formula	symmetry	case	method	remark	result
hexagonal ordered W0.5Mo0.5Te2	P-6m2	-0.8% equibiaxial strain in (0001)	DFT-LDA	-	energy relative to the unstrained cell 1.833 meV/atom; mean in-plane stress, positive in tension -1.400 GPa
wurtzite aluminum arsenide	-	-3% equibiaxial strain in (0001)	DFT-LDA	-	energy relative to the unstrained cell 22.53 meV/atom; mean in-plane stress, positive in tension -5.481 GPa
tetragonal ordered Ge0.125Si0.875	I-42m	under biaxial strain of -1.5% in the (001) plane, other dimensions fixed	SevenNet-0 (machine-learned potential)	-	energy relative to the unstrained cell 6.197 meV/atom; mean in-plane stress, positive in tension -3.269 GPa
monoclinic ordered AlP0.25As0.5Sb0.25	Pm	-1.5% equibiaxial strain in (010)	GGA-PBEsol	-	energy relative to the unstrained cell 4.676 meV/atom; mean in-plane stress, positive in tension -2.064 GPa
BiSbSe3	-	2D sheet, +2% uniaxial strain along the shortest lattice vector, other dimensions fixed	GGA-PBEsol	-	energy relative to the unstrained cell 2.199 meV/atom; uniaxial stress, positive in tension 1.340 N/m
zinc-blende mercury selenide	F-43m	+2.4% equibiaxial strain in (111)	PET-MAD-S 1.6 (machine-learned potential)	-	energy relative to the unstrained cell 8.421 meV/atom; mean in-plane stress, positive in tension 1.877 GPa
monoclinic ordered Sn0.3125Ge0.3125Si0.375	Cm	+1.5% equibiaxial strain in (001)	GGA-PBEsol	-	energy relative to the unstrained cell 3.817 meV/atom; mean in-plane stress, positive in tension 1.592 GPa
orthorhombic ordered Hf0.25Zr0.25Ti0.5O2	C222	+1.5% equibiaxial strain in (001)	PBEsol+U	-	energy relative to the unstrained cell 3.476 meV/atom; mean in-plane stress, positive in tension 2.891 GPa
W2MoO9	Cmmm	+0.5% biaxial strain in the (001) plane	GGA-PBE	-	energy relative to the unstrained cell 0.866 meV/atom; mean in-plane stress, positive in tension 2.155 GPa
hollandite KIr4O8	I4/m	-3% equibiaxial strain in (001)	PET-OMAD-S (machine-learned potential)	-	energy relative to the unstrained cell 13.75 meV/atom; mean in-plane stress, positive in tension -6.304 GPa
Na5Cl3I2	C2/m	+1% biaxial strain in the (001) plane, other dimensions held	GGA-PBE	-	energy relative to the unstrained cell 0.362 meV/atom; mean in-plane stress, positive in tension 0.420 GPa
Ca2ScVO6	I4/m	+2% biaxial strain in the (001) plane, other dimensions held	SevenNet-0 (machine-learned potential)	-	energy relative to the unstrained cell 8.855 meV/atom; mean in-plane stress, positive in tension 5.741 GPa
rock-salt silver bromide	Fm-3m	-0.5% equibiaxial strain in (111)	AM05	-	energy relative to the unstrained cell 0.043 meV/atom; mean in-plane stress, positive in tension -0.077 GPa
brannerite-type MnV2O6	C2/m	-1% biaxial strain in the (010) plane	PET-OMat-S (machine-learned potential)	-	energy relative to the unstrained cell 0.792 meV/atom; mean in-plane stress, positive in tension -1.115 GPa
rhombohedral ordered Sn0.5Ge0.5Se0.5Te0.5	R3m	ε_[0001] = +1%, uniaxial	vdW-DF-cx	-	energy relative to the unstrained cell 0.297 meV/atom; uniaxial stress, positive in tension 0.380 GPa
trigonal TaNbC	P3m1	under biaxial strain of +4.5% in the (10-10) plane, other dimensions fixed	RPBE	-	energy relative to the unstrained cell 89.41 meV/atom; mean in-plane stress, positive in tension 19.92 GPa
GeSi6	R3m	+2% biaxial strain in the (0001) plane	MACE-MPA-0 (machine-learned potential)	-	energy relative to the unstrained cell 9.458 meV/atom; mean in-plane stress, positive in tension 3.514 GPa
orthorhombic ordered Cd0.8Zn0.2Te	Imm2	-2% equibiaxial strain in (001)	vdW-DF-C09	-	energy relative to the unstrained cell 3.398 meV/atom; mean in-plane stress, positive in tension -0.840 GPa
cubic tetranickel nitride	P-43m	+1% equibiaxial strain in (001)	PET-OMAD-S (machine-learned potential)	-	energy relative to the unstrained cell 0.092 meV/atom; mean in-plane stress, positive in tension 0.189 GPa
monoclinic ZrGeSi4N8	Pm	-3.6% equibiaxial strain in (001)	MACE-MPA-0 (machine-learned potential)	-	energy relative to the unstrained cell 31.04 meV/atom; mean in-plane stress, positive in tension -12.12 GPa
rhombohedral Ti5C2N3	R-3m	-2% equibiaxial strain in (0001)	MACE-MPA-0 (machine-learned potential)	-	energy relative to the unstrained cell 13.50 meV/atom; mean in-plane stress, positive in tension -11.26 GPa
trigonal ordered In0.75Ga0.25N	P3m1	under biaxial strain of +1% in the (0001) plane, other dimensions fixed	GFN1-xTB (tight binding)	-	energy relative to the unstrained cell 1.789 meV/atom; mean in-plane stress, positive in tension 1.738 GPa
MnSe	Cmc21	-1% uniaxial strain along [010]	MACE-MPA-0+D3(BJ) (machine-learned potential)	doubtful	energy relative to the unstrained cell 0.239 meV/atom; uniaxial stress, positive in tension -0.298 GPa
monoclinic Ta4Co7Cu	C2/m	-1% equibiaxial strain in (100)	MACE-MPA-0 (machine-learned potential)	-	energy relative to the unstrained cell 2.946 meV/atom; mean in-plane stress, positive in tension -3.736 GPa
trigonal ordered Mg0.25Cd0.25Zn0.5S	P3m1	-0.5% equibiaxial strain in (0001)	MACE-MPA-0 (machine-learned potential)	-	energy relative to the unstrained cell 0.380 meV/atom; mean in-plane stress, positive in tension -0.546 GPa
tetragonal ordered Ge0.25Si0.75O2	P-4	+2.4% equibiaxial strain in (001)	rigid-ion Morse (force field)	doubtful	energy relative to the unstrained cell 7.512 meV/atom; mean in-plane stress, positive in tension 2.736 GPa
Si8Ge7C	F-43m	+2% biaxial strain in the (001) plane, other dimensions held	GGA-PBEsol	doubtful	energy relative to the unstrained cell 9.221 meV/atom
Sr2HfTiO6	Amm2	+1.5% shear strain between [001] and [100]	MACE-MPA-0 (machine-learned potential)	-	energy relative to the unstrained cell 0.732 meV/atom; shear stress 1.167 GPa
rhombohedral ordered Mg0.5Zn0.5O	R-3m	+1% equibiaxial strain in (0001)	rigid-ion Morse (force field)	-	energy relative to the unstrained cell 2.084 meV/atom; mean in-plane stress, positive in tension 3.538 GPa
Zn2Hg2Se3Te	Pm	+2.4% uniaxial strain along [100]	PET-OMAD-S (machine-learned potential)	-	energy relative to the unstrained cell 3.545 meV/atom; uniaxial stress, positive in tension 1.776 GPa
orthorhombic In6P5As	C222	-2.4% equibiaxial strain in (001)	PET-MAD-S 1.6 (machine-learned potential)	-	energy relative to the unstrained cell 7.710 meV/atom; mean in-plane stress, positive in tension -2.017 GPa
tetragonal Ba2TiSnO6	P4/mmm	-2.25% equibiaxial strain in (110)	PET-MAD-S 1.6+D3(BJ) (machine-learned potential)	-	energy relative to the unstrained cell 15.98 meV/atom; mean in-plane stress, positive in tension -8.892 GPa